Compound, Space group, Case, Functional, Lattice parameter a [angstrom], b-axis lattice constant [angstrom], Cell length c [angstrom], Mean dopant–neighbour distance over the 3 closest atoms [angstrom], per-atom volume change ΔV/V_0 [%]
NbTi3O8, Cm, "F substituting for O (site 3 of 8), 1 in 24", r²SCAN, 10.28, 3.861, 7.762, 2.105, 0.790